formula & space group & theory & formation energy [eV/atom] \\
\hline
rhombohedral Sr$_{3}$Ca$_{3}$SnGeS$_{8}$ & R3m & r2SCAN+rVV10 & -2.0 \\
tetragonal Lu$_{3}$Sc$_{4}$MgIr$_{8}$ & P4/mmm & r²SCAN & -1.0 \\